{"formula": "zinc-blende GaAs", "sg": "F-43m, No. 216", "case": "silicon replacing arsenic next to an arsenic vacancy, charge -1, spin 1/2, about C1 symmetry, nucleus: As with 4 Ga at 2.45 to 2.49 Å, 2.49 Å from the atom with the most spin", "xc": "DD-PBE0 on HSE06 geometries", "remark": "this charge is never the stable one", "arsenic-75 quadrupolar coupling constant C_Q [MHz]": 25.0, "spin-up minus spin-down electron count in the atom's Voronoi cell [electrons]": 0.058}